First-principles data

tetragonal InLiSe4Zn2 (I-42m, #121) by MACE-MPA-0 (machine-learned potential) → formation enthalpy -0.81 eV per atom
rhombohedral GePb9 (R3m, #160) by OFR2 (remark: doubtful: it includes the strain energy of another functional's geometry) → formation enthalpy 0.25 eV per atom